Computed values

We ran r²SCAN on HSE06 geometries on Si<sub>Hf</sub>–Zr<sub>Hf</sub> in monoclinic hafnium oxide (P2<sub>1</sub>/c) (charge +1, spin 1/2, about C1 symmetry, nucleus: O with 1 Si at 1.78 Å, 1 Hf at 2.39 Å and 1 Zr at 2.52 Å, 2.18 Å from the atom with the most spin) (remark: in a test radical the isotropic part was over 25% off the all-electron value) and found that its isotropic hyperfine parameter a for ¹⁷O is -79.4 MHz and its electron–nuclear dipolar coupling constant T for ¹⁷O (A∥ = A<sub>iso</sub> + 2T) is -70.0 MHz.